DFT results

At the revPBE level, BaAl2Te4 (I422) shows a formation energy of -0.91 eV per atom. According to GGA-PBEsol, a 2D form of HgGeSe2 has a formation energy of 0.00 eV per atom. At the rVV10 level, perovskite BaZrS3 (Pnma) (remark: doubtful: it includes the strain energy of another functional's geometry) shows a formation energy of -2.03 eV per atom. According to DFT-LDA, HfZrS4 (P21/c) (remark: doubtful: it includes the strain energy of another functional's geometry) has a formation energy of -1.59 eV per atom.